Simulation summary

1. atom of chlorine bound to the silicon-terminated (10-12) face of NbSi2 already covered with 5.2 iodine atoms per square nanometer, 1.53 nm² cell: RPBE//rev-vdW-DF2 (remark: the same calculation in rev-vdW-DF2 missed its lab check on clean surfaces) adsorption energy (negative if bound) -3.12 eV, change in adsorption energy from the clean surface (positive if weaker) 0.11 eV
2. low-density amorphous InGaZnO4 (5.53 g/cm³), O atom (bonded to 1 In and 2 Ga; 3.60 Å from the defect) at interstitial H (charge -1; as a hydroxyl; nearest metals Ga at 2.4 Å, Zn at 2.5 Å, Zn at 2.5 Å, Zn at 2.9 Å and Ga at 3.1 Å): HSE06 on r2SCAN geometries (remark: such values missed their lab check; a learned potential made the glass; it may ionize in a larger cell; metals trap two of the electrons, and in HSE06 such forms are almost never as stable as charge +1; includes a lasting rearrangement of the glass) quadrupole coupling C_Q of ¹⁷O 5.27 MHz
3. bare Mo(110), reaction GaMe3 → C3H8Ga* + H* (by C-H scission; GaMe3 = trimethylgallium) at a full inhibitor layer of (dimethylamino)trimethylsilane (bound by SiMe3(NMe2) → SiC5H14N* + ½ H2; 2.0 per nm²), 1.54 nm² cell: optB88-vdW//r2SCAN+rVV10 (remark: not checked against measurements; other bonds change too; the inhibitors move aside, over an unknown barrier; the top may be a constrained point on the way into the layer) transition-state energy (relative to the separated reactants) 0.33 eV, shift of the transition-state energy by the inhibitor (inhibited less uninhibited surface, each at its best site) 1.41 eV
4. gas-phase reaction MnCp(CO)3 → MnCp(CO)2 + CO: a collision-limit estimate on ωB97M-V//PBE0-D3(BJ) (remark: not checked against measurements; unsure, as CCSD(T) disagrees; a ground state's spin is unsure) log10 of an upper bound on the high-pressure rate constant in s⁻¹ (200 °C) -0.9, log10 of an upper bound on the high-pressure rate constant in s⁻¹ (300 °C) 2.5, log10 of an upper bound on the high-pressure rate constant in s⁻¹ (400 °C) 4.9
5. monoclinic HfO2 (space group P21/c), Mn on Hf's site, net spin 4 μB at charge -1 and 5 μB at charge -2: DD-r2SCAN (remark: such values missed their lab check) relaxation energy (charge -1, from the geometry of charge -2) 1.42 eV, Huang Rhys factor (charge -1, from the geometry of charge -2) 31, effective phonon energy (charge -1, along the -1/-2 configuration coordinate) 41 meV, relaxation energy (charge -2, from the geometry of charge -1) 1.65 eV, Huang Rhys factor (charge -2, from the geometry of charge -1) 43, effective phonon energy (charge -2, along the -1/-2 configuration coordinate) 35 meV
6. nickel monoaluminide (NiAl) (space group Pm-3m), slip along [001] on the (110) plane: LDA on r2SCAN geometries (remark: not checked against measurements) unstable stacking fault energy (also relaxed sideways) 776 mJ/m²
7. rearranged form of amorphous SiO2 with F, one impact of a neutral 15 eV Ar atom, incident along the normal, on a line that passes 0.56 Å from F 1.4 Å below the top and 0.92 Å from Si 2.3 Å below the top, slab at 0 K, depths below the host's highest atom, negative above it: r2SCAN molecular dynamics (remark: the total energy wasn't well conserved; one trajectory, not a mean; a learned potential made the glass) kinetic energy of the projectile (at 72.4 fs) 1.23 eV, kinetic energy of the projectile (at 98.1 fs) 1.22 eV, kinetic energy of the projectile (at 218.1 fs) 0.46 eV, kinetic energy of the projectile (at 344.1 fs) 0.43 eV, kinetic energy of the projectile (at 470.1 fs) 0.38 eV, kinetic energy of the projectile (at 596.1 fs) 0.40 eV
8. gaseous Rh(MeCp)(cod), name: (1,5-cyclooctadiene)(methylcyclopentadienyl)rhodium: B2GP-PLYP-D3(BJ)//ωB97X-D3(BJ) (remark: not checked against measurements; the ion is at best metastable) adiabatic electron affinity -0.42 eV, anion vertical detachment energy 0.16 eV
9. clean Si(001)-(2×1) with one subsurface Sn atom just below the reaction site, reaction SiH3CH3(g) → SiH2CH3* + H* (dissociative adsorption) at the two atoms of one dimer (bare Si and bare Si), 2.36 nm² cell: HSE06-D3(BJ)//r2SCAN+rVV10 (remark: not checked against measurements) adsorption energy before reaction (negative if bound) -0.74 eV, reaction energy (from the separated reactants to the product) -2.40 eV
10. monoclinic zirconium(IV) oxide (space group P21/c), hydrogen interstitial neighboring an oxygen self-interstitial, charge -1, C1 symmetry, local vibrational mode: the 2nd highest of 3, a bend or wag of H across its bond to O: r2SCAN isotope shift of the harmonic wavenumber (¹⁸O in place of ¹⁶O at the defect's O) -1.7 cm-1
11. gaseous SnH3⁻, anion of: tin trihydride: ωB97M-V//ωB97X-D3(BJ) ground-state spin multiplicity 1
12. [Hf(OH)3(H2O)4]⁺ in aqueous solution, pentagonal bipyramidal, singlet: B3LYP-D4/C-PCM with no outer waters shortest bond length from Hf to hydroxide 2.021 Å, longest bond length from Hf to hydroxide 2.034 Å, shortest bond length from Hf to water 2.286 Å, longest bond length from Hf to water 2.372 Å
13. bare Si(001) slab with the (2×1) reconstruction, band of the bend of SiH bonded to three Si (2 modes per cell) at the reacting site after the step SiH3CH3(g) → SiH2CH3* + H* (at the two atoms of one dimer (bare Si and bare Si)), 2.4 nm² cell: r2SCAN+rVV10 (remark: not checked against measurements; this method's intensities are noisy on Si and Ge, and weak ones by twofold or more; the product may have lower forms) infrared intensity (per cell, field normal to the surface) 0.9 km/mol
14. the gas-phase silylation Ti(N(CH3)2)4 + Si2H6 → Ti(N(CH3)2)3(SiH3) + SiH3N(CH3)2: ωB97M-V//ωB97X-D3(BJ) (remark: not checked against measurements; part of the path wasn't followed, so the barrier may be higher) activation enthalpy at 298 K (from separated reactants, singlet path) 77.0 kJ/mol
15. P42/mnm SnO2 with [H_O] = 1.1×10²¹ cm⁻³ (2.08% of O sites), periodic array of neutral dopants, at the undoped r2SCAN lattice: r2SCAN (remark: not checked against measurements) change from spin-orbit coupling in the Fermi level's depth in the band (undoped host with as many electrons in rigid bands) -0.001 eV
16. gaseous W(CO)4(PF3), name: tetracarbonyl(trifluorophosphine)tungsten: r2SCAN-D4//ωB97X-D3(BJ) (remark: not checked against measurements) vertical ionization energy 8.63 eV, adiabatic ionization energy 8.48 eV, vertical electron affinity 2.15 eV, adiabatic electron affinity 2.46 eV, anion vertical detachment energy 2.66 eV